Simulation summary

reaction cyclo[C(CCH2)CHCHCHCH]* → cyclo[C(C)CHCHCHCH]* + CH2* on Ni-terminated δ-Ni2Si(100) (axes b < a < c) | RPBE//rev-vdW-DF2 | activation barrier from the adsorbed reactant: 1.41 eV | energy of the transition state relative to the gas-phase reactant: 0.05 eV
decomposition of chemisorbed or physisorbed OSiO to surface-bound SiO and O on Al/Sc-terminated Al3Sc(111) | RPBE//rev-vdW-DF2 | activation barrier from the adsorbed reactant: 0.25 eV
Co(CO)2(a) → Co(CO)(a) + CO(a) on the cobalt (0001) surface | rev-vdW-DF2 (remark: this method missed its lab check) | activation barrier from the adsorbed reactant: 0.28 eV
decomposition of chemisorbed or physisorbed CH3CH(CH3)NCH2 to surface-bound CH3CH(CH3)NCH and H on Ni/Si-terminated NiSi(111) | RPBE//rev-vdW-DF2 | activation barrier from the adsorbed reactant: 0.65 eV | energy of the transition state relative to the gas-phase reactant: -0.63 eV
decomposition of chemisorbed or physisorbed CH4 to surface-bound CH3 and H on Co/Si-terminated CoSi(100) | RPBE//rev-vdW-DF2 (remark: the reactant is unbound in this method, so this means little) | activation barrier from the adsorbed reactant: 0.81 eV
cleavage of hydrogen from surface-bound CH2NH2, with CHNH2 and H both staying adsorbed, on tetragonal MoSi2(112) terminated by silicon | rev-vdW-DF2 (remark: this method missed its lab check) | activation barrier from the adsorbed reactant: 1.43 eV
AlClF2_ads → AlF2_ads + Cl_ads on aluminum-terminated Al3Ta(110) | RPBE//rev-vdW-DF2 | activation barrier from the adsorbed reactant: 0.65 eV | energy of the transition state relative to the gas-phase reactant: -1.10 eV
decomposition of chemisorbed or physisorbed Ti(NH3)F3 to surface-bound Ti(NH3)F2 and F on N/Ti-terminated TiN(100) | r²SCAN+rVV10//rev-vdW-DF2 (remark: the same calculation in rev-vdW-DF2 missed its lab check) | activation barrier from the adsorbed reactant: 1.15 eV
the reaction CH2CCH* → CHCCH* + H* on Mo(321) | optB88-vdW//rev-vdW-DF2 (remark: the same calculation in rev-vdW-DF2 missed its lab check) | activation barrier from the adsorbed reactant: 0.63 eV
the reaction WOI3* → WI3* + O* on Si-terminated tetragonal WSi2(112) | RPBE//rev-vdW-DF2 (remark: the surface itself rearranges; the saddle has no imaginary mode on a rigid slab) | activation barrier from the adsorbed reactant: 0.15 eV
decomposition of surface-bound SiH3OH to SiH2OH* and H* on Ru/Si-terminated CsCl-type RuSi (110) | rev-vdW-DF2 (remark: this method missed its lab check; it probably has a faster way to split) | activation barrier from the adsorbed reactant: 0.34 eV | energy of the transition state relative to the gas-phase reactant: -1.42 eV
SiCl2I_ads → SiClI_ads + Cl_ads on silicon-terminated NbSi2(10-12) | RPBE//rev-vdW-DF2 | activation barrier from the adsorbed reactant: 0.35 eV
the reaction CHNC* → CH* + CN* on Rh(111) | optB88-vdW//rev-vdW-DF2 (remark: the same calculation in rev-vdW-DF2 missed its lab check) | activation barrier from the adsorbed reactant: 0.57 eV
SiH2Cl* dissociation to SiHCl* + H* at the (110) surface of tungsten | r²SCAN+rVV10//rev-vdW-DF2 (remark: the same calculation in rev-vdW-DF2 missed its lab check) | activation barrier from the adsorbed reactant: 0.03 eV
the reaction Al(C2H5)2* → Al(C2H5)* + C2H5* on Al/Ir-terminated IrAl(110) | RPBE//rev-vdW-DF2 | activation barrier from the adsorbed reactant: 0.30 eV
HCHO* dissociation to HCO* + H* at the (10-11) surface of ruthenium | r²SCAN+rVV10//rev-vdW-DF2 (remark: the same calculation in rev-vdW-DF2 missed its lab check) | activation barrier from the adsorbed reactant: 0.11 eV | energy of the transition state relative to the gas-phase reactant: -2.13 eV
decomposition of chemisorbed or physisorbed CH3CC to surface-bound CH2CC and H on Al/Co-terminated CoAl(110) | rev-vdW-DF2 (remark: this method missed its lab check) | activation barrier from the adsorbed reactant: 0.99 eV
NHN* dissociation to NH* + N* at the (211) surface of iridium | r²SCAN+rVV10//rev-vdW-DF2 (remark: the same calculation in rev-vdW-DF2 missed its lab check) | activation barrier from the adsorbed reactant: 0.53 eV
reaction Al(N(CH3)2)2(Me-amd)* → Al(N(CH3)2)2* + Me-amd* on Al-terminated RuAl(100), Me-amd: N,N'-dimethylacetamidinate | RPBE//rev-vdW-DF2 (remark: the saddle is mainly another motion than the bond's breaking) | activation barrier from the adsorbed reactant: 0.60 eV | energy of the transition state relative to the gas-phase reactant: -0.06 eV
bond cleavage in Ta(CH3O)(NH)* yielding Ta(CH3O)N* + H* on ε-TaN(10-11) terminated by N atoms | RPBE//rev-vdW-DF2 | activation barrier from the adsorbed reactant: 0.91 eV
the reaction MoCl* → Mo* + Cl* on Si-terminated Mo5Si3(110) | rev-vdW-DF2 (remark: this method missed its lab check) | activation barrier from the adsorbed reactant: 1.43 eV
reaction Rh(PF3)* → Rh* + PF3* on Si-terminated MnP-type RhSi(011) (axes b < a < c) | RPBE//rev-vdW-DF2 | activation barrier from the adsorbed reactant: 1.65 eV
AlH(CH3)Cl* → AlHCl* + CH3* step on the Al-terminated (110) facet of γ-TiAl | optB88-vdW//rev-vdW-DF2 (remark: the same calculation in rev-vdW-DF2 missed its lab check) | activation barrier from the adsorbed reactant: 0.49 eV | energy of the transition state relative to the gas-phase reactant: -1.27 eV
AlH(CH3)(ads) → AlH(ads) + CH3(ads) on mixed-terminated (Al/Rh) RhAl(110) | rev-vdW-DF2 (remark: this method missed its lab check; a bond is so stretched that an adsorbate may be little more than its pieces; the barrier may be far too high, as the path may not begin at the reactant's lowest pose) | activation barrier from the adsorbed reactant: 1.35 eV